Formula, Case, Method, Remark, Result
low-density a-InGaZnO₄ (ρ = 4.75 g/cm³), "Zn atom (bonded to 4 O; 3.56 Å from the defect) at an O vacancy (charge +2; the missing O was bonded to 3 In and 1 Ga; nearest metals In at 2.4 Å, In at 2.6 Å, Ga at 2.7 Å, In at 3.0 Å and Zn at 3.6 Å)", r²SCAN, "not checked against measurements; a learned potential made the glass; the structure isn't a minimum in HSE06; includes a lasting rearrangement of the glass; without the cell's charged background, about 0.2 eV higher per unit of positive charge; with the core hole its sign may differ", "Zn 1s binding energy shift in the initial-state approximation, relative to the Zn mean in the pristine film 0.01 eV; initial-state ΔBE(Zn 1s) vs. the same atom without the defect 0.21 eV"
gas-phase dissociative electron attachment e⁻ + PhSH → C6H5S⁻ (SMILES [S]c1ccccc1) + H, parent molecule: benzenethiol, r²SCAN-D4//ωB97X-D3(BJ), not checked against measurements, thermodynamic energy threshold E_thr at 0 K 1.00 eV
substitutional Sr_Hf defect at the (100) 180° domain wall of Pca2_1 HfO₂, "with the tetragonal pattern kept and the polar layers in register, charge -2, defect at (0, 0, 0) of the non-polar parent's cell, one defect per 51 Å² of wall, wall moving with oxygen staying in its cation tetrahedron", PBEsol on r²SCAN+rVV10 geometries, "not checked against measurements; the fixed cell favours places midway through a step; depends on the cell's width; uncorrected for its images' field, which can attract the wall", "energy barrier for the DW to step through the point defect, easy direction of motion 0.005 eV; activation energy of the single wall step that crosses the defect, taken in the harder direction 0.006 eV; overall activation energy for the domain wall to cross the defect, easier direction 0.482 eV; overall energy barrier for the domain wall to pass the defect, harder direction 0.491 eV"
amorphous TiO2 with 4.1 OH per nm², "reaction HfCp2Cl2 → Hf(C5H5)2Cl* + Cl* (HfCp2Cl2 = dichlorobis(cyclopentadienyl)hafnium), 1.46 nm² cell", HSE06-D3(BJ)//r²SCAN+rVV10, r2SCAN+rVV10 missed its lab check on barriers; one patch of a glass that a learned potential made, surface reaction barrier starting from the adsorbed state 0.09 eV; ETS relative to the separated reactants -1.57 eV